Calculated properties

PET-MAD corrected by r2SCAN, by classical dynamics gives lithium tellurate (Li2TeO4) (space group C2/c) (element: Li, temperature: 600, vacancies: 2) a log10 of Li's tracer diffusion coefficient (or its upper limit) at 600 K with 2% of its sites empty, in dynamics under a potential corrected by DFT of -6.46 cm²/s, a log ionic conductivity of Li (or its upper limit) at 600 K with 2% of its sites empty of -1.40 log₁₀ of S/cm and an activation energy of Li's diffusion with 2% of its sites empty, in dynamics under a potential corrected by DFT of 0.29 eV.